formula & case & functional & remark & isotropic ²⁹Si hyperfine coupling a [MHz] & axial ²⁹Si hyperfine coupling b (A∥ = a + 2b) [MHz] \\
\hline
Si-I & Zr interstitial defect, charge +1, spin 3/2, about Td symmetry, nucleus: Si with 4 Si at 2.32 to 2.35 Å, 4.84 Å from the atom with the most spin, mean of 4 alike & HSE06 hybrid DFT & the isotropic part lacks core polarization & -9.09 & -0.39 \\